Computed values

Compound, Space group, Case, Functional, Remark, Surface energy σ [J/m2], experiment
(100) TiZrSi2 surface, P21/m, 5.1 Å thick, DFT-LDA, doubtful: it includes the strain energy of another functional's geometry, 2.14, -
(010) AlBP2 surface, Cm, 8.3 Å thick, PET-OMat-S (machine-learned potential), -, 0.64, -
(110) AlAs surface, -, 22.3 Å thick, DFT (PBE), -, 0.71, -
wurtzite AlN, P63mc, "(10-10) surface, 10.8 Å film", DFT (PBEsol), doubtful: it includes the strain energy of another functional's geometry, 2.29, -
(001) GeSiO4 surface, P21, 21.1 Å thick, PBE+D3, doubtful: it includes the strain energy of another functional's geometry, 1.53, -
(11-20) InLiAsCl surface, R3m, 4.2 Å thick, SCAN, doubtful: it includes the strain energy of another functional's geometry, 0.39, -
(100) Co4Ru3 surface, C2/m, 12.4 Å thick, DFT-LDA, -, 3.28, -
Ta4RuNi, I422, "(100) surface, 6.3 Å film", DFT (PBE), -, 2.65, -
(0001) alpha-quartz SiO2 surface, -, 5.5 Å thick, DFT (PBE), doubtful: it includes the strain energy of another functional's geometry, 2.19, "SiO2 (quartz, P3121): mean surface energy 0.78 J/m² (powder)"
(11-20) PdFe surface, R-3m, 5.4 Å thick, DFT-LDA, doubtful: it includes the strain energy of another functional's geometry, 2.35, -
PdNi2, Immm, "(100) surface, 6.6 Å film", MEAM (force field), -, 1.82, -
(11-20) AlInPSb surface, R3m, 8.5 Å thick, DFT (PBEsol), -, 0.60, -